Simulation summary

With DFT-r2SCAN, we obtain for the Na2MnAs2(010) surface (Ibam, no. 72) a N2 adsorption energy ΔE_ads in the molecular state from r2SCAN of -0.14 eV. Calculations on the SrMgSn(101) surface (Pnma, no. 62) with DFT-r2SCAN yield a N2 adsorption energy ΔE_ads in the molecular state from r2SCAN of -0.28 eV. Calculations on the (301) surface of CoNi8 (I4/mmm) with DFT-r2SCAN yield a N2 adsorption energy ΔE_ads in the molecular state from r2SCAN of -0.49 eV. With DFT-r2SCAN, we obtain for the Y2Ge(0001) surface (P-62m, no. 189) a N2 adsorption energy ΔE_ads in the molecular state from r2SCAN of -2.85 eV. With DFT-r2SCAN, we obtain for the Cu2HfSn(110) surface (Fm-3m, no. 225) a N2 adsorption energy ΔE_ads in the molecular state from r2SCAN of -0.84 eV. With DFT-r2SCAN, we obtain for the CeIrCd2(010) surface (Cmcm, no. 63) a N2 adsorption energy ΔE_ads in the molecular state from r2SCAN of -0.29 eV. Calculations on the WRh(001) surface (Pmma, no. 51) with DFT-r2SCAN yield a N2 adsorption energy ΔE_ads in the molecular state from r2SCAN of -0.43 eV. With DFT-r2SCAN, we obtain for the CaLaGe2(001) surface (Amm2, no. 38) a N2 adsorption energy ΔE_ads in the molecular state from r2SCAN of -0.90 eV.